DFT results

Formula	Space group	System	Method	Result
Lu<sub>2</sub>Sc<sub>7</sub>N<sub>9</sub>	R-3	-	HSE06 hybrid DFT	Young's modulus calculated with HSE06 391 GPa; shear modulus of elasticity 164.6 GPa; HSE06 bulk modulus 208 GPa
Mn<sub>2</sub>Fe<sub>2</sub>Co	R-3m	(10-17) facet	r2SCAN meta-GGA	specific surface energy 2.21 J/m^2